{"compound": "In2Al2BP5", "space_group": "No. 8", "method": "DFT-r2SCAN", "formation energy [eV/atom]": -0.4}
{"compound": "Ca2La2Ru", "space_group": "P4/mmm", "method": "WC", "density of states within about 0.4 eV of the Fermi level [states/eV per atom]": 0.950}
{"compound": "TiPdNiGa", "space_group": "No. 216", "system": "neutral palladium monovacancy (V_Pd), 32-atom simulation cell, with respect to the elemental phases", "method": "DFT-r2SCAN", "formation energy [eV]": 1.1}
{"compound": "L12 TiIr3", "space_group": "Pm-3m", "system": "In substituting for Ir, 1 in 24", "method": "DFT-r2SCAN", "substitution energy [eV]": 0.8}